First-principles data

GGA-PBEsol gives the (11$\bar{2}$0) face of PtNiF$_{2}$ (space group R$\bar{3}$m, #166) (4.2-Å-thick slab) a surface energy of 0.98 J/m².

HSE gives Ag substituting for Mg (site 1 of 2) in Mg3HfAu4 (space group P4/mmm) (1 in 12) a density of states within about 0.4 eV of the Fermi level of 0.384 states/eV per atom.

SevenNet-l3i5 (machine-learned potential) predicts that chalcopyrite AgGaS$_{2}$ has an energy of formation of -0.52 eV per atom. Experiment gives it a formation enthalpy of -302.8 kJ/mol, or -0.7846 eV/atom (298 K, EMF).

LDA predicts that Hf$_{4}$Cu$_{4}$Ge$_{2}$Si$_{2}$Bi$_{3}$Sb (space group Fmm2, #42) has a computed band gap of 0.00 eV.